Simulation summary

Within DFT (r2SCAN), an O atom (bonded to 1 Ga and 2 Zn; 3.05 Å from the defect) at an O vacancy (charge +2; the missing O was bonded to 1 Ga and 3 Zn; nearest metals Ga at 2.2 Å, Zn at 2.7 Å, Zn at 2.8 Å, Zn at 2.8 Å and Zn at 3.1 Å) in amorphous gallium-zinc oxide (1:1 Ga:Zn) (remark: not checked against measurements; a learned potential made the glass; includes a lasting rearrangement of the glass; without the cell's charged background, about 0.2 eV higher per unit of positive charge; with the core hole its sign may differ) is found to have an initial-state O 1s binding energy relative to the average for oxygen in the defect-free film of -0.50 eV and an initial-state oxygen 1s core-electron binding energy minus that of the same atom without the defect of -0.03 eV.